First-principles data

Formula	Space group	System	Functional	Result
Ru2Ag2Co	R3m	120° spiral spin structure	DFT (PBEsol)	density of electronic states g(E) within roughly 0.4 eV on either side of the Fermi level 0.955 states/eV per atom; largest local magnetic moment (spin contribution) 1.512 μ_B; total energy relative to the calculation initialised with parallel magnetic moments -1.353 meV per Co atom
Rb2NbBr6	C2/m	-	DFT (PBEsol)	density of electronic states g(E) within roughly 0.2 eV on either side of the Fermi level 0.982 states/eV per atom